Computed values

According to PBEsol, triclinic As1 Au1 Se2 Y4 (P-1) has a density of states within about 0.4 eV of the Fermi level of 0.507 states/eV per atom and an energy relative to the P2/m order of -9.070 meV/atom.
According to HSE06+D3(BJ), trigonal ordered ZrS0.5Se1.25Te0.25 (P3m1) (-1.5% biaxial strain in the (0001) plane) has a density of states within about 0.4 eV of the Fermi level of 0.152 states/eV per atom.
According to PBEsol, PuAl3 (Pm-3m) has a density of states within about 0.4 eV of the Fermi level of 1.075 states/eV per atom.
According to r2SCAN+rVV10, monoclinic Mn1 Se5 Ta1 (P2_1/m) (no spin) has a density of states within about 0.4 eV of the Fermi level of 0.472 states/eV per atom and an energy relative to the ferromagnetic start of 1354 meV per Mn atom.